{"formula": "WHfS4", "sg": "#156", "case": "constrained to the WHfSe4 lattice", "xc": "DFT-PBE", "electronic density of states near the Fermi level (within about 0.2 eV) [states/eV per atom]": 0.290}
{"formula": "CsCl-type ruthenium aluminide", "case": "+2.4% strain applied along the [110] axis", "xc": "DFT-PBE", "electronic density of states near the Fermi level (within about 0.2 eV) [states/eV per atom]": 0.813, "⟨vF⟩ [10⁵ m/s]": 5.396, "strain energy Es [meV/atom]": 6.728, "uniaxial stress σ (positive in tension) [GPa]": 6.507}